Calculated properties

Si dopant on the Hf site at the 180° (010) domain wall in orthorhombic Pca2_1 HfO2, polar layers in register with the tetragonal pattern kept, +1% biaxial strain normal to the polar axis, 0 charge state, defect at non-polar parent-cell coordinates (0, 0, 0), one defect per 53 Å² wall area, wall motion without O leaving its cation tetrahedron by r2SCAN+rVV10 (remark: not checked against measurements; the wall slides freely from some places) -> highest overall climb for the wall to pass the defect (easier direction) 1.220 eV, highest overall climb for the wall to pass the defect (harder direction) 1.220 eV